First-principles data

- gaseous Ir(OAc)2, name: bis(acetato)iridium: ωB97X-D3(BJ) charge on the Ir atom from Hirshfeld population analysis (HPA) 0.23 e, Hirshfeld charge on each acetato ligand -0.12 e, unpaired spin population on iridium from Hirshfeld analysis 0.93, Hirshfeld spin population on each acetato ligand 0.04
- gaseous IrCp(CO)(py), name: carbonyl(cyclopentadienyl)(pyridine)iridium: ωB97X-D3(BJ) charge on the Ir atom from Hirshfeld population analysis (HPA) 0.00 e, Hirshfeld charge of the cyclopentadienyl ligand -0.08 e, carbonyl ligand Hirshfeld charge q(CO) -0.16 e, Hirshfeld charge on the pyridine ligand 0.25 e
- gaseous IrF3(OH), name: trifluoro(hydroxo)iridium: ωB97X-D3(BJ) charge on the Ir atom from Hirshfeld population analysis (HPA) 0.64 e, minimum Hirshfeld atomic charge q(F) -0.20 e, highest net charge on an individual fluorine atom from Hirshfeld population analysis -0.17 e, total Hirshfeld charge on the hydroxido ligand -0.05 e, unpaired spin population on iridium from Hirshfeld analysis 2.07, least positive Hirshfeld spin population of any fluorine atom 0.19
- gaseous IrO2Br2⁻, singlet, anion of: dibromodioxoiridium: ωB97X-D3(BJ) charge on the Ir atom from Hirshfeld population analysis (HPA) 0.33 e, Hirshfeld charge per O atom -0.29 e, Hirshfeld charge per Br atom -0.38 e
- gaseous Ir(PF3)2⁺, singlet, cation of: bis(trifluorophosphine)iridium: ωB97X-D3(BJ) charge on the Ir atom from Hirshfeld population analysis (HPA) 0.26 e, Hirshfeld charge on each trifluorophosphine ligand 0.37 e
- gaseous IrCl4⁻, triplet, anion of: iridium tetrachloride: ωB97X-D3(BJ) charge on the Ir atom from Hirshfeld population analysis (HPA) 0.18 e, Hirshfeld charge per Cl atom -0.30 e, unpaired spin population on iridium from Hirshfeld analysis 1.52, Hirshfeld atomic spin population of each Cl 0.12
- gaseous IrOBr4⁺, singlet, rearranged, cation of: tetrabromooxoiridium: ωB97X-D3(BJ) charge on the Ir atom from Hirshfeld population analysis (HPA) 0.46 e, charge on the O atom from Hirshfeld population analysis (HPA) -0.09 e, minimum Hirshfeld atomic charge q(Br) 0.06 e, highest net charge on an individual bromine atom from Hirshfeld population analysis 0.31 e
- gaseous Ir(allyl)2⁺, singlet, cation of: bis(allyl)iridium: ωB97X-D3(BJ) charge on the Ir atom from Hirshfeld population analysis (HPA) 0.35 e, Hirshfeld charge on each allyl ligand 0.33 e
- gaseous Ir(EtCp)(C2H4)⁺, doublet, cation of: (ethylcyclopentadienyl)(ethylene)iridium: ωB97X-D3(BJ) charge on the Ir atom from Hirshfeld population analysis (HPA) 0.33 e, Hirshfeld partial charge on the C5H4Et ligand 0.52 e, ethylene ligand charge (Hirshfeld) 0.15 e, unpaired spin population on iridium from Hirshfeld analysis 0.63, Hirshfeld spin population on the ethylcyclopentadienyl ligand 0.22, Hirshfeld spin population on the ethylene ligand 0.15
- gaseous IrCl(CO)2⁺, doublet, cation of: dicarbonylchloroiridium: ωB97X-D3(BJ) charge on the Ir atom from Hirshfeld population analysis (HPA) 0.48 e, charge on the Cl atom from Hirshfeld population analysis (HPA) 0.02 e, lowest sum of C and O Hirshfeld charges within one carbonyl ligand 0.24 e, Hirshfeld charge of the most positive CO ligand 0.25 e, unpaired spin population on iridium from Hirshfeld analysis 0.77, unpaired spin population on chlorine from Hirshfeld analysis 0.19
- gaseous IrF(CO)⁺, doublet, cation of: carbonylfluoroiridium: ωB97X-D3(BJ) charge on the Ir atom from Hirshfeld population analysis (HPA) 0.78 e, charge on the F atom from Hirshfeld population analysis (HPA) -0.07 e, carbonyl ligand Hirshfeld charge q(CO) 0.29 e, unpaired spin population on iridium from Hirshfeld analysis 0.89, unpaired spin population on fluorine from Hirshfeld analysis 0.12, Hirshfeld spin density on the CO ligand -0.01
- gaseous Ir(CNMe)⁺, triplet, cation of: (methyl isocyanide)iridium: ωB97X-D3(BJ) charge on the Ir atom from Hirshfeld population analysis (HPA) 0.62 e, Hirshfeld charge on the methyl isocyanide ligand 0.38 e, unpaired spin population on iridium from Hirshfeld analysis 1.97, Hirshfeld spin population on the methyl isocyanide ligand 0.03